According to binary-encounter-Bethe (BEB) theory on G0W0 levels//ωB97X-D3(BJ), gaseous AlMe2(CF3) (name: dimethyl(trifluoromethyl)aluminium) (remark: not checked against measurements) has a total electron-impact ionization cross section at 100 eV of 13.9 Å², a total electron-impact ionization cross section at 200 eV of 11.6 Å², a total electron-impact ionization cross section at 500 eV of 7.17 Å² and a total electron-impact ionization cross section at 1000 eV of 4.44 Å². According to r²SCAN+rVV10//rev-vdW-DF2, the surface reaction N2H4(ads) → 2 NH2(ads) on Ir(111) with 1.9 preadsorbed acetylacetonate ligands per nm² (1.61 nm² cell, acac: acetylacetonate) (remark: not checked against measurements) has a reaction energy (each species adsorbed separately) of -1.07 eV. At the HSE06 ΔSCF on r²SCAN geometries level, an O atom (neighbours Zn at 1.93 Å (which has 4 O), Zn at 1.97 Å (4 O), In at 2.15 Å (5 O), In at 2.24 Å (6 O)) in amorphous In-Zn oxide (In:Zn = 1:3) (defect-free, quenched sample 6) (remark: not checked against measurements; a learned potential made the glass) shows a core-level O 1s binding-energy shift (relative to its element's mean in the defect-free film) of 0.60 eV. According to r2SCAN meta-GGA, Al_Ge-Y_Ge in quartz-type germanium dioxide (charge 0, atom: Y with 7 O at 2.05 to 2.64 Å, part of the defect) has a Bader charge of Y (ground state) of 2.26 e. According to r²SCAN with HSE06 band edges, As_O in rhombohedral barium titanate (remark: an unsure finite-size correction; the host's gap is unsure; this method missed its lab check) has a transition level above valence band (+7/+5) of 0.99 eV and a transition level below conduction band (+7/+5) of 2.97 eV. At the HSE06 hybrid DFT level, N-for-O substitution with extra F near the interface of a-SiO2 capping a-InGaZnO4 (model 2) (d_int = 1.5 Å (in a-InGaZnO4, from interface #1)) (remark: one site in one model; one charge is only metastable; the glass itself may hold the carrier; the defect moves or rebonds away from this site; includes a wider rearrangement of the stack; an unsure charge correction; its depth differs with its charge; this method missed its lab check) shows a transition level above valence band of amorphous InGaZnO4 (+3/+2) of 2.64 eV. According to transition-state theory on RPBE with r²SCAN+rVV10's prefactor, a single Ni adatom at a densely packed step edge of W(110) (remark: the same calculation in r2SCAN+rVV10 missed its lab check on barriers) has a rate per path of hopping along the step's foot (25 °C) of 52000 s⁻¹, a rate per path of hopping along the step's foot (100 °C) of 2e+06 s⁻¹, a rate per path of hopping along the step's foot (250 °C) of 1.3e+08 s⁻¹ and a rate per path of hopping along the step's foot (400 °C) of 1.3e+09 s⁻¹. According to r²SCAN+rVV10//rev-vdW-DF2, the N2H4* → 2 NH2* step on Mo(110) bearing an adlayer of 1.7 C6H6/nm² (simulation cell of 1.75 nm² in the surface plane) (remark: not checked against measurements) has a reaction energy (each species adsorbed separately) of -3.04 eV. According to r²SCAN+rVV10//rev-vdW-DF2, the elementary step cyclo[CCH(O)CH2CH2CCHCHCH2]* + O* -> cyclo[CCH(O)CH2CH2CCHCHCH]* + OH* on the Rh(100) surface (remark: the same calculation in rev-vdW-DF2 missed its lab check) has an activation barrier from the separately adsorbed reactants of 1.18 eV. According to r2SCAN meta-GGA, the Te vacancy at the Cd core of the 30° Shockley partial in CdTe (F-43m) (Burgers vector 1/6⟨112⟩, line along ⟨110⟩, glide plane (111), core structure: glide set, unreconstructed, one defect per 18.5 Å of line) has a distance of its best site from the core's centre (charge 0) of 2.7 Å and an excess Voronoi volume of its best site in the clean core (charge 0) of -1.3 %. At the rev-vdW-DF2 level, HCOOH on Ru(10-15) with 2.4 Me-amd nm⁻² preadsorbed (1.69 nm² cell, Me-amd: N,N'-dimethylacetamidinate) shows a net Bader charge on the adsorbate of -0.13 e, a work function change on adsorption of -0.19 eV and a highest harmonic wavenumber of the adsorbate of 2964 cm-1. At the rev-vdW-DF2 level, a single Ni adatom on monolayer MoS2 under 3% of biaxial tension (remark: the same calculation in r2SCAN+rVV10 missed its lab check on barriers) shows a hopping diffusion barrier in the easiest direction of 0.746 eV. According to r²SCAN+rVV10, a free-standing (101) slab of polar orthorhombic (Pca21) HfO2 with 8 cation layers (1 by 2 cell, polar axis c, positive face gains 3 F⁻ and negative face has as many O swapped out for F per 73 Å² cell) (remark: not checked against measurements; includes the effect of the field from its faces' net charge; the bare film is only metastable) has an energy change from the bare film (per pair of charges put on the faces, taking up HF and giving off H2O, negative if favorable) of -3.718 eV. According to r2SCAN meta-GGA, Ta substituting for Al at the (211) twin boundary in θ-CuAl2 (substituting for Al 1.5 Å from the boundary plane, one solute atom per 0.74 nm²) (remark: not checked against measurements) has a segregation energy from a substitutional site in bulk CuAl2 (negative if bound) of -0.28 eV. At the ωB97M-V/C-PCM//B3LYP-D4 level, the aqueous cleavage of the Si-O bond of SiF3-OSiH3 (a cluster model of SiO2) by OH⁻ (2 further explicit waters, etchant at 1 mol/L, associative path) (remark: this method missed its lab check; the change with temperature is unreliable) shows a log10 of the Eyring rate per bond in s⁻¹ (80 °C, 1 mol/L of etchant) of 1.6. At the DFT (PBEsol) level, orthorhombic antipolar Hf0.5Zr0.5O2 (space group No. 61, Pbca) containing magnesium on 3.12% and tantalum on 6.25% of its cation sites (stress-free, Zr15Hf14Ta2MgO64 SQS supercell, one configuration) (remark: not checked against measurements) shows a shortest edge of the pseudocubic cell of 4.994 Å, a middle edge of the pseudocubic cell of 5.050 Å and a longest edge of the pseudocubic cell of 5.222 Å. At the DFT (PBEsol) level, the band of the C-C stretch of CH bonded to two C and Hf (mixed with the bend of CH bonded to two C and Hf; the higher in wavenumber of 2 such; 4 modes per cell) at the reacting site after the step O-H* + HfCp2Cl2 → O-Hf(C5H5)2Cl* + HCl on (101) surface of α-cristobalite SiO2 with 4.9 Q³ silanols/nm² (lateral cell size 1.6 nm²) (remark: not checked against measurements; the product may have lower forms) shows an infrared intensity (per cell, field normal to the surface) of 1.5 km/mol. At the CCSD(T)//ωB97X-D3(BJ) level, the reaction SnCl2(g) + SiH2Cl2(g) → Sn(SiHCl2)Cl(g) + HCl(g) (remark: not checked against measurements) shows a reaction enthalpy at 298 K of 129.1 kJ/mol. According to PBEsol ΔSCF on r²SCAN geometries, Y_Al-H_i in α-alumina (R-3c) (charge -1, atom: O with 3 Al at 1.82 to 1.93 Å and 1 Y at 2.10 Å, 2.1 Å from the defect) (remark: such values missed their lab check) has a core-level O 1s binding-energy shift (relative to the perfect crystal) of -0.83 eV. According to PBEsol on HSE06 geometries, Ga_Si-Ga_Si in zincblende SiGe (an ordered alloy, charge -1, spin 1/2, about C2v symmetry, nucleus: Ga with 4 Ge at 2.42 to 2.45 Å, part of the defect, 2.44 Å from the atom with the most spin, mean of 2 alike) (remark: the cell is far too small for this state; the isotropic part lacks core polarization) has an isotropic ⁶⁹Ga hyperfine coupling a of -2.32 MHz and an axial ⁶⁹Ga hyperfine coupling b (A∥ = a + 2b) of 12.7 MHz. According to LAK on r²SCAN geometries, As-site-doped AlAs (F-43m) with 6.8×10²⁰ Se atoms per cm³ (3.12% of that sublattice) (periodically repeated neutral dopants, lattice constants fixed at the undoped r2SCAN values, no SOC) (remark: not checked against measurements) has a number of free electrons per dopant of 1. At the PBE0-D3(BJ) on r²SCAN+rVV10 geometries level, the reaction Zr-O + NH3 → Zr-NH2 + H-O of one molecule with one Zr-O bond in amorphous ZrSiO4 (at one 1.93 Å bond picked for a low transition state and for a low product, with the attacked Zr bonded to 7 O, and the leaving O to 2 Zr at an angle of 116° to the bond) (remark: a learned potential made the glass) shows a calculated gap of the cell at Γ (before the molecule comes) of 6.26 eV and a calculated gap of the cell at Γ (with the molecule beside it, before it reacts) of 6.18 eV. At the r2SCAN meta-GGA level, an O atom (bonded to 2 In and 1 Ga at 1.91 to 2.20 Å) in amorphous indium gallium oxide with an atomic In:Ga ratio of 2:1 (pristine, quenched model 3) (remark: such values missed their lab check; a learned potential made the glass) shows a quadrupole coupling C_Q of ¹⁷O of 3.97 MHz and a field-gradient asymmetry η of 0.67. According to ωB97M-V/SMD//B3LYP-D4, the intermediate in the aqueous oxidation of the Si-Si bond of SiF2-Si on an edge of a ten-atom cage cut from silicon and capped with H, as on a (100) face (a cluster model of silicon) by peracetic acid with HF (3 further explicit waters, etchant at 1 mol/L, its parts already together, multistep oxidation; at this point: adduct) has a Si-Si Wiberg bond order (bond to the leaving group) of 0.87, an intrinsic atomic orbital charge on the central Si of 1.18 e, an intrinsic atomic orbital charge on the leaving Si of -0.03 e and a Si-O Wiberg bond order (new bond) of 0.52.